First-principles data

α-aluminium oxide (R-3c, rhombohedral), C–Hf complex (CAl–HfAl), lowest formation energy configuration for each q by r2SCAN meta-GGA (remark: not checked against measurements) -> V_rel (q = +2, EF = VBM) 13.2 Å3, relaxation volume of the defect with charge +2, electron chemical potential at the CBM 29.1 Å3, slope of defect formation energy vs. (001) biaxial tensile strain, charge state +2, Fermi level at VBM -94 meV/%, slope of defect formation energy vs. tensile strain, uniaxial stress along [100], charge +2, Fermi level at the valence band edge -33 meV/%
wurtzite aluminum nitride, B–Ca complex (BAl–CaAl), lowest formation energy configuration for each q by HSE06 hybrid DFT (remark: not checked against measurements) -> V_rel (q = 0) 8.4 Å3, dE_f/dε for biaxial strain in the (001) plane, tension positive, q = 0 -233 meV/%, strain derivative of the defect formation energy for uniaxial stress along [100] (tensile strain positive), charge state 0, minimum over defect orientations -126 meV/%, maximum ∂E_form/∂ε over orientations, uniaxial tension along [100] with lateral relaxation, charge state 0 3 meV/%
zinc-blende gallium(III) arsenide (F-43m, cubic), S–Sn complex (SAs–SnGa), lowest formation energy configuration for each q by HSE06 hybrid DFT (remark: the pair may not be bound) -> V_rel (q = +2, EF = VBM) 11.7 Å3, relaxation volume of the defect with charge +2, electron chemical potential at the CBM 49.2 Å3, slope of defect formation energy vs. (001) biaxial tensile strain, charge state +2, Fermi level at VBM -60 meV/%, strain derivative of the defect formation energy for uniaxial stress along [110] (tensile strain positive), charge state +2, EF at the VBM, minimum over defect orientations -31 meV/%, max. dE_f/dε over orientations (uniaxial stress ∥ [110], tensile ε > 0, q = +2, EF = E_VBM) -28 meV/%
wurtzite gallium(III) nitride, Be–Cd complex (BeGa–CdGa), lowest formation energy configuration for each q by r2SCAN meta-GGA (remark: not checked against measurements) -> V_rel (q = -1, EF = VBM) 1.1 Å3, relaxation volume of the defect with charge -1, electron chemical potential at the CBM -4.6 Å3, slope of defect formation energy vs. (001) biaxial tensile strain, charge state -1, Fermi level at VBM 28 meV/%, strain derivative of the defect formation energy for uniaxial stress along [100] (tensile strain positive), charge state -1, EF at the VBM, minimum over defect orientations -12 meV/%, max. dE_f/dε over orientations (uniaxial stress ∥ [100], tensile ε > 0, q = -1, EF = E_VBM) 21 meV/%
β-silicon nitride, Hf–Mg complex (HfSi–MgSi), lowest formation energy configuration for each q by r2SCAN meta-GGA (remark: not checked against measurements) -> V_rel (q = 0) 18.4 Å3, dE_f/dε for biaxial strain in the (001) plane, tension positive, q = 0 -621 meV/%, strain derivative of the defect formation energy for uniaxial stress along [100] (tensile strain positive), charge state 0, minimum over defect orientations -311 meV/%, maximum ∂E_form/∂ε over orientations, uniaxial tension along [100] with lateral relaxation, charge state 0 -111 meV/%
hafnium dioxide (Pca21, orthorhombic), Sr–Ta complex (SrHf–TaHf), lowest formation energy configuration for each q by r2SCAN meta-GGA (remark: not checked against measurements) -> V_rel (q = -1, EF = VBM) 11.2 Å3, relaxation volume of the defect with charge -1, electron chemical potential at the CBM 9.4 Å3, slope of defect formation energy vs. (001) biaxial tensile strain, charge state -1, Fermi level at VBM -201 meV/%, slope of defect formation energy vs. tensile strain, uniaxial stress along [100], charge -1, Fermi level at the valence band edge -44 meV/%
zinc-blende GaP (F-43m), N on P's site next to a vacancy of Ga, in its lowest form at each charge by HSE06 hybrid DFT (remark: not checked against measurements) -> V_rel (q = -1, EF = VBM) -22.3 Å3, relaxation volume of the defect with charge -1, electron chemical potential at the CBM -19.1 Å3, slope of defect formation energy vs. (001) biaxial tensile strain, charge state -1, Fermi level at VBM 139 meV/%, strain derivative of the defect formation energy for uniaxial stress along [110] (tensile strain positive), charge state -1, EF at the VBM, minimum over defect orientations 19 meV/%, max. dE_f/dε over orientations (uniaxial stress ∥ [110], tensile ε > 0, q = -1, EF = E_VBM) 117 meV/%
B4 zinc(II) oxide, Ag–F complex (AgZn–FO), lowest formation energy configuration for each q by HSE06 hybrid DFT (remark: not checked against measurements) -> V_rel (q = +1, EF = VBM) 11.3 Å3, relaxation volume of the defect with charge +1, electron chemical potential at the CBM 13.9 Å3, slope of defect formation energy vs. (001) biaxial tensile strain, charge state +1, Fermi level at VBM -187 meV/%, strain derivative of the defect formation energy for uniaxial stress along [100] (tensile strain positive), charge state +1, EF at the VBM, minimum over defect orientations -80 meV/%, max. dE_f/dε over orientations (uniaxial stress ∥ [100], tensile ε > 0, q = +1, EF = E_VBM) -39 meV/%
sphalerite zinc telluride, Cl–H complex (Cl_Te–H_i), lowest formation energy configuration for each q by DD-r2SCAN (remark: not checked against measurements) -> V_rel (q = 0) -3.1 Å3, minimum dE_f/dε over defect orientations for biaxial tensile strain in the (001) plane, charge state 0 -34 meV/%, largest (most positive or least negative) strain derivative of the formation energy among defect orientations, (001) biaxial tension, q = 0 95 meV/%, strain derivative of the defect formation energy for uniaxial stress along [110] (tensile strain positive), charge state 0, minimum over defect orientations -17 meV/%, maximum ∂E_form/∂ε over orientations, uniaxial tension along [110] with lateral relaxation, charge state 0 72 meV/%
monoclinic ZrO2 (P21/c), Nb on Zr's site next to interstitial H, in its lowest form at each charge by DD-r2SCAN (remark: not checked against measurements) -> V_rel (q = -1, EF = VBM) 1.1 Å3, relaxation volume of the defect with charge -1, electron chemical potential at the CBM 0.8 Å3
Ta (Im-3m), Ga on Ta's site by r2SCAN meta-GGA (remark: the same calculation in PBEsol missed its lab check) -> relaxation volume -2.7 Å3, dE_f/dε for biaxial strain in the (110) plane, tension positive 33 meV/%, slope of defect formation energy vs. axial tensile strain, uniaxial stress in the [100] direction 9 meV/%
HZO (Pc, monoclinic), Sr–Ta complex (SrHf–TaHf), ordered alloy, lowest-energy configuration for each charge state by HSE06 hybrid DFT (remark: the spin is unsure; the pair may not be bound; not checked against measurements) -> V_rel (q = -3, EF = VBM) 15.7 Å3, relaxation volume of the defect with charge -3, electron chemical potential at the CBM 10.5 Å3, slope of defect formation energy vs. (001) biaxial tensile strain, charge state -3, Fermi level at VBM -194 meV/%, slope of defect formation energy vs. tensile strain, uniaxial stress along [100], charge -3, Fermi level at the valence band edge -14 meV/%
α-quartz germanium oxide (P3121, trigonal), N–Y complex (NO–YGe), lowest formation energy configuration for each q by r2SCAN meta-GGA (remark: the pair may not be bound; not checked against measurements) -> V_rel (q = -1, EF = VBM) 21.7 Å3, relaxation volume of the defect with charge -1, electron chemical potential at the CBM 15.0 Å3
zinc-blende indium(III) phosphide (F-43m, cubic), Be–vacancy complex (BeIn–VIn), in the energetically most favorable arrangement on its migration route by HSE06 hybrid DFT (remark: the pair may not be bound; the same calculation in r2SCAN missed its lab check) -> V_rel (q = -4, EF = VBM) -38.5 Å3, relaxation volume of the defect with charge -4, electron chemical potential at the CBM -95.3 Å3
cubic zinc(II) selenide, In–vacancy complex (InZn–VSe), lowest formation energy configuration for each q by DD-r2SCAN (remark: not checked against measurements) -> V_rel (q = +1, EF = VBM) 5.9 Å3, relaxation volume of the defect with charge +1, electron chemical potential at the CBM 17.1 Å3, slope of defect formation energy vs. (001) biaxial tensile strain, charge state +1, Fermi level at VBM -20 meV/%, strain derivative of the defect formation energy for uniaxial stress along [110] (tensile strain positive), charge state +1, EF at the VBM, minimum over defect orientations -19 meV/%, max. dE_f/dε over orientations (uniaxial stress ∥ [110], tensile ε > 0, q = +1, EF = E_VBM) -2 meV/%
rock-salt magnesia, B–Ga complex (BMg–GaMg), lowest formation energy configuration for each q by DD-r2SCAN (remark: not checked against measurements) -> V_rel (q = 0) 13.6 Å3, minimum dE_f/dε over defect orientations for biaxial tensile strain in the (001) plane, charge state 0 -258 meV/%, largest (most positive or least negative) strain derivative of the formation energy among defect orientations, (001) biaxial tension, q = 0 -128 meV/%, strain derivative of the defect formation energy for uniaxial stress along [110] (tensile strain positive), charge state 0, minimum over defect orientations -155 meV/%, maximum ∂E_form/∂ε over orientations, uniaxial tension along [110] with lateral relaxation, charge state 0 35 meV/%